First-principles data

NbTaLiKO₆ (space group No. 216); PBE (remark: doubtful: it includes the strain energy of another functional's geometry); ΔE_mix vs. Fm-3m K₂TaNbO₆ and Fm-3m Li₂TaNbO₆ 4.336 meV/atom